Simulation summary

ordered Mg₀.₅Cd₀.₂₅Zn₀.₂₅S (I4̄2m, tetragonal) by DFT-r2SCAN -> first-neighbor distance r(Zn–S) 2.35 Å, first-neighbor distance r(Mg–S) 2.45 Å, first-neighbor distance r(Cd–S) 2.55 Å
PuAg₃Br₂F₆ (C2/m, monoclinic) by r²SCAN+U -> E above hull 94 meV/atom, crystallographic density D_x 5.82 g cm⁻³
Sr2Ca2P2O (I4/mmm) by r²SCAN + spin-orbit coupling -> spin splitting ΔE_VB 0.00 meV, valence-band spin-splitting constant 0.00 eV Å, conduction band spin-splitting energy 0.00 meV, conduction band spin splitting parameter α_c 0.00 eV Å
Zr2TiIr3 (Imma) by DFT-r2SCAN -> avg. Bader charge (Zr) 1.59 e, avg. Bader charge (Ti) 1.59 e, avg. Bader charge (Ir) -1.59 e
yttrium ruthenium aluminum silicide Y₃RuAl₃Si₂ (P6̄2m, hexagonal), recoil-free γ-ray resonance absorption by ruthenium-99 by DFT-r2SCAN -> isomeric shift of ruthenium referred to Ru metal -0.23 mm/s, eQV_zz(Ru) 0.07 mm/s, V_zz at the Ru nucleus 0.96 ×10²¹ V/m², asymmetry parameter of the electric field gradient at Ru 0.00
Mg₃Co₃As₄O₁₆ (P2₁/c, monoclinic) by r²SCAN+U -> E above hull 38 meV/atom, crystallographic density D_x 4.24 g cm⁻³
Nb15W (Cmmm) by DFT-r2SCAN -> calculated band gap 0.00 eV
chalcanthite (CuSO₄·5H₂O) by r²SCAN+rVV10 -> B_0 39 GPa
MgV4Se8 (C2/m) by DFT-r2SCAN -> normalized volume derivative of the magnetic moment, (V/M)(dM/dV) 0.23, bulk modulus −V(∂P/∂V) 45.5 GPa
rubidium lithium cadmium sulfide RbLiCdS₂ (C2/m, monoclinic) by r²SCAN+rVV10 -> electron band mass 0.30 m0
Pd5PtAu6 (Immm) by DFT-r2SCAN -> CIELAB lightness L* 81, a* coordinate in CIELAB color space 1, CIELAB b* (+ yellow, − blue) 6, C*_ab 6
CoFeSe2 (P-4m2) by r²SCAN+rVV10 -> Pugh's ratio B/G 1.48, longitudinal speed of sound 3.18 km/s, transverse sound velocity 1.89 km/s, mean sound speed 2.10 km/s, Debye characteristic temperature 229 K, amorphous limit of the lattice thermal conductivity 0.52 W m-1 K-1
Ti2In2C (R-3m) by DFT-r2SCAN -> volume 17.1 A^3/atom
MgHfRhIr intermetallic (F4̄3m, cubic) by DFT-r2SCAN -> first-neighbor distance r(Hf–Rh) 2.75 Å, first-neighbor distance r(Mg–Ir) 2.75 Å, first-neighbor distance r(Mg–Rh) 2.75 Å
barium bismuth oxide Ba₂BiO₄ (C2, monoclinic) by DFT-r2SCAN -> E above hull 0.0 meV/atom, energy of cohesion 4.76 eV per atom, crystallographic density D_x 7.02 g cm⁻³, DFT+SOC formation energy -2.165 eV per atom
Cr₂Co₃Ir₃ intermetallic (Amm2, orthorhombic) by DFT-r2SCAN -> density of states at the Fermi energy 0.83 per eV per atom